[r2SCAN] PdFeCl4 [I-4], chromium incorporated on the iron sublattice, 1 in 4: maximum local spin moment = 3.712 Bohr magnetons
[r2SCAN] KNaHgTe2 [I-4m2], neutral missing potassium atom, 25-atom cell, from the pure elements: E_f = 3.1 eV
[r2SCAN] Al3GaSb4O16 [C2]: me* = 0.30 m_e
[r2SCAN+D3(BJ)] PtTa2S6 [C2/m], arsenic incorporated on the sulfur sublattice (site 1 of 3), 1 in 18: substitutional energy = 1.8 eV
[HSE06] Ca2Zn3Ga4Si [C222], Al substituting for Ga (site 3 of 3), 1 in 12: substitutional energy = 0.3 eV
[TASK] MgS [Pmmn], Bi substituting for Mg (site 2 of 2), 1 in 24: net spin magnetic moment per cell = 1 Bohr magnetons
[PET-MAD-S 1.6 (machine-learned potential)] LaPd5Al2 [I4/mmm], (100)-oriented surface, 4.2 Å film: surface energy per unit area = 1.4 J/m^2
[PBEsol] L12 PtNi3 [Pm-3m], (311)-oriented surface, 4.3 Å film: mean nearest-neighbor separation = 2.390 Å, film thickness measured between the outermost atomic centers = 3.309 Å, minimum interatomic distance = 2.365 Å
[MS2] Hg3PbTe4 [Pm-3m]: formation energy = -0.1 eV atom⁻¹
[HSE06] barium sulfate (BaSO4) [Pnma], (001)-oriented surface, 3.6 Å film: mean nearest-neighbor separation = 1.687 Å, film thickness measured between the outermost atomic centers = 2.460 Å, minimum interatomic distance = 1.466 Å
[PBEsol] IrCo2 [P-6m2], (11-20)-oriented surface, 5.2 Å film (remark: not the ground state): E_vac − EF = 4.9 eV
[r2SCAN] RuRh2Pd [P4/mmm], (110)-oriented surface, 3.8 Å film: E_vac − EF = 5.0 eV
[PBEsol] BaSrCrO4 [P2_1/m], (010)-oriented surface, 8.7 Å film: valence band maximum below the vacuum level = 3.0 eV
[TM] Cu2PdSiTe4 [I-42m], neutral copper-on-silicon antisite, 32-atom cell: near-Fermi-level density of states (DOS, window half-width ≈ 0.4 eV) = 0.591 states/eV per atom
[LDA] IrNi [R-3m]: near-Fermi-level density of states (DOS, window half-width ≈ 0.4 eV) = 1.554 states/eV per atom
[BEEF-vdW] TaIrRhZn [I-4m2], neutral Ta vacancy, 32-atom cell, from the pure elements (remark: doubtful: it includes the strain energy of another functional's geometry): E_f = 3.1 eV
[r2SCAN+SOC] NiAgCu2In2 [P3m1], palladium incorporated on the silver sublattice, 1 in 6: near-Fermi-level density of states (DOS, window half-width ≈ 0.4 eV) = 0.345 states/eV per atom
[HSE06] Sc4ZrRu5 [P4/mmm], (110) surface, 6.8 Å film: theoretical band-gap energy = 0.0 eV
[r2SCAN+D3(BJ)-ATM] In2Ga3P2Sb3 [Cm], (010)-oriented surface, 4.2 Å film: valence band maximum below the vacuum level = 5.2 eV
[BEEF-vdW] Y3Sc2InN6 [C2], Ca substituting for Y (site 1 of 3), 1 in 9: substitutional energy = 2.4 eV
[PET-OMat-S (machine-learned potential)] ordered Hf0.5Ti0.5Ge2 [C2/m] (remark: without LO-TO splitting): highest optical phonon frequency at Γ = 235 cm⁻¹
[PET-OMAD-S (machine-learned potential)] Pb4SnSe2Te3 [Cm]: frequency of the lowest Γ-point optical mode (negative values denote imaginary frequencies) = 32.46 cm⁻¹
[PET-MAD-S 1.6 (machine-learned potential)] Y2RhSn [P2_1/m]: polycrystalline shear modulus in the Voigt-Reuss-Hill approximation = 22.96 GPa, Young's modulus (Voigt–Reuss–Hill average) = 62.24 GPa, Poisson's ratio (Voigt–Reuss–Hill average) = 0.356, vL (polycrystal) = 3.922 km s⁻¹, aggregate shear-wave velocity VS = 1.856 km s⁻¹, Debye characteristic temperature from elastic data = 213.0 K
[PBEsol] Zr2NbCN2 [P-3m1], (11-20) surface, 9.6 Å film: surface energy per unit area = 2.8 J/m^2